compound  space group  case  theory  remark  result
CH₄P₂O  #113  under an applied pressure of 3 GPa  optB88-vdW  -  direction-averaged hole mass mh (harmonic mean) 1.067 m_e
B₂SbAs  #8  under uniaxial strain of +1% in the [100] direction  r2SCAN-L  -  direction-averaged hole mass mh (harmonic mean) 0.290 m_e; energy difference ΔE with respect to the unstrained lattice 1.128 meV atom⁻¹; axial stress under uniaxial loading (tensile positive) 2.366 GPa
carbon disulfide  #136  -  r2SCAN+rVV10  doubtful  direction-averaged hole mass mh (harmonic mean) 1.129 m_e
NiN4H6O4  C2/m  at 2 GPa  GAM  doubtful  direction-averaged hole mass mh (harmonic mean) 8.094 m_e
cadmium mercury zinc sulfide (CdHg₂ZnS₄)  #1  -  optB88-vdW  -  direction-averaged hole mass mh (harmonic mean) 0.152 m_e
Sr2LuInTe4  P2/m  -  mBEEF  -  direction-averaged hole mass mh (harmonic mean) 0.363 m_e
mercury magnesium telluride (Hg₂Mg₃Te₅)  #160  -  r2SCAN  -  direction-averaged hole mass mh (harmonic mean) 0.194 m_e
AlBNP  #12  using the GaBNP cell parameters  r2SCAN  -  direction-averaged hole mass mh (harmonic mean) 0.562 m_e